First-principles data

diffusion of the pair of substitutional Ti and a vacancy on Si sites along the (114)[1-10] symmetric tilt grain boundary in C11b WSi2 by r2SCAN (remark: not checked against measurements) → defect segregation energy, E_seg, from the WSi2 bulk to the boundary (negative for attraction) -2.91 eV